Calculated properties

When a neutral selenium monovacancy in Pb4SeTe3 [C2/m] (48-atom cell, chemical potentials of the pure elements) is calculated with DFT-PBEsol, the defect formation energy is 2.25 eV. When a neutral Sr-on-Li antisite in Li2BaSrSb2 [P-3m1] (24-atom cell, from the pure elements) is calculated with DFT-r2SCAN, the defect formation energy is 1.42 eV.